Simulation summary

GeSiW in P3_212 / MS0 / mixing enthalpy with respect to P6222 WSi2 and P6222 WGe2: 27.56 meV/atom